Pd2Sr3As3 (001) in #63
functional: the study of adsorption in the RPA (on RPBE's orbitals and structures)
ΔE_RPA (top − best non-top site) for H adsorption: 0.00 eV

Au4Pd4Ta (110) in #139
functional: the study of adsorption in the RPA (on RPBE's orbitals and structures)
ΔE_RPA (top − best non-top site) for H adsorption: 0.62 eV

LaPd2Ge in Pnma, (100) surface, sites: 2
functional: the study of adsorption in the RPA (on RPBE's orbitals and structures)
ΔE_RPA (top − best non-top site) for H adsorption: -0.17 eV

AlNi2Ge3 (110) in #20
functional: the study of adsorption in the RPA (on RPBE's orbitals and structures)
ΔE_RPA (top − best non-top site) for H adsorption: 0.21 eV